DFT results

formula, space group, method, result
YSc2Ru2, P4/mbm, r2SCAN, wavelength of the reflectance dip 440 nm; reflectance at the dip 53 %
orthorhombic LaPtIn4, Cmcm, r2SCAN, imaginary part of the dielectric constant due to interband transitions at 3 eV 13; imaginary part of the dielectric constant due to interband transitions at 5 eV 6.7
InV3O9, C2/c, r2SCAN, ratio of bulk to shear moduli (K/G) 1.55; speed of longitudinal sound waves 4.40 km/s; shear sound velocity 2.59 km/s; average sound speed v_avg 2.87 km/s; Debye characteristic temperature 334 K; minimum lattice thermal conductivity κ_min 0.82 W m⁻¹ K⁻¹
orthorhombic RuIrZn6, Pmm2, r2SCAN, Drude plasma frequency 3.73 eV; RMS Fermi velocity 4.99 ×10⁵ m/s; bulk resistivity × electron mean free path 18.8 ×10⁻¹⁶ Ω m²; minimum plasma frequency 2.99 eV; maximum Drude plasma frequency 4.39 eV; resistivity–mean free path product along the best axis 15.1 ×10⁻¹⁶ Ω m²